Calculated properties

r2SCAN meta-GGA gives KCu2S2 (P-3m1) a ΔHf of -0.7 eV atom⁻¹.
HSE06+D3 predicts that Zn2H3(BF4) (Pmn21) has a ΔHf of -1.5 eV atom⁻¹.
r2SCAN+rVV10 gives Pd3Te2 (R32) a ΔHf of -0.4 eV atom⁻¹.
r2SCAN+D4 predicts that AuIrTe4 (P2/m) has a ΔHf of -0.2 eV atom⁻¹.